First-principles data

At the DFT (PBE) level, GaInAg₂Se₄ (I4̄, #82) shows a heat of formation of -0.44 eV per atom.

According to DFT (PBEsol), AlCuNi (Imm2, #44) (remark: doubtful: it includes the strain energy of another functional's geometry) has a heat of formation of -0.35 eV per atom.